Simulation summary

tetragonal Ag4In3MgSr2 (space group P-4m2) | r2SCAN | shortest Ag–In bond length: 2.74 Å | shortest Mg–Ag bond length: 2.81 Å | shortest Sr–In bond length: 3.55 Å
rhombohedral B2CaFe2O7 (space group R32) | r2SCAN+U | conduction-band density-of-states effective mass: 26 mₑ | conduction band effective density of states Nc at 300 K: 3.4e+21 cm⁻³ | ΔE to next CB (same spin): 0.00 eV | effective hole mass: 7.2 mₑ | hole DOS mass mdh: 11 mₑ | effective density of states in the valence band at 300 K: 9.7e+20 cm⁻³